First-principles data

monoclinic Sr2Ca4P3At3 (C2/m)
functional: HSE06 hybrid DFT
remark: doubtful: it includes the strain energy of another functional's geometry
alloy formation enthalpy from the R-3m parent compounds Sr2PAt and Ca2PAt: 5.750 meV atom⁻¹